DFT results

Within r2SCAN meta-GGA, L21 TiFe$_{2}$Ge is found to have a density of 8.18 g/cm3, a decomposition energy (negative if stable) of 95 meV per atom and a cohesive energy E$_{c}$ of 4.76 eV atom⁻¹.

Within r2SCAN+U, PbWO3 (P1) is found to have a bulk modulus K of 128 GPa.

V$_{4}$YS$_{8}$ (P6$_{3}$/mmc) was studied in r2SCAN meta-GGA, where its theoretical band gap equals 0.28 eV.

InRuLa$_{3}$ (Pnma) was studied in r2SCAN meta-GGA, where its total magnetic moment per atom equals 0.00 Bohr magnetons per atom.

Within r2SCAN meta-GGA, RuReCeB$_{6}$ (Imm2) is found to have a total magnetic moment per atom of 0.00 Bohr magnetons per atom.

Within r2SCAN+U+rVV10, CuFeIn2O5 (P-6m2) is found to have a μ₀M (noncollinearity allowed) of 0.00 T and a m$_{net}$ per magnetic atom (spins free to rotate) of 0.00 μB.

Within r2SCAN+rVV10, MoYSbO$_{7}$ (P2$_{1}$/m) is found to have a ΔE$_{f}$ of -2.40 eV atom⁻¹.

Within r2SCAN meta-GGA, KSrNbMoO6 (Fddd) is found to have a bulk modulus K of 189 GPa.

AlCd$_{4}$PTe$_{4}$ (F-43m) was studied in r2SCAN+rVV10, where its ΔE$_{f}$ equals -0.32 eV atom⁻¹.

Bi5Fe3O12 (P1) was studied in r2SCAN+rVV10, where its total magnetic moment per atom equals 0.00 Bohr magnetons per atom.

Within r2SCAN meta-GGA, Ni$_{8}$Co (Cmcm) is found to have a bulk modulus K of 217 GPa.

Within r2SCAN, with a whole hole, Ta$_{17}$CrN$_{9}$ (Cm) (element: N, hole: whole) (remark: may be 1 to 2 eV off in a magnet with no gap) is found to have a first inflection point of the N K-edge with a full core hole of 398.4 eV, a N K-edge first-peak energy with a full core hole of 402.5 eV and an energy of the strongest N K-edge peak (full core hole) of 402.5 eV.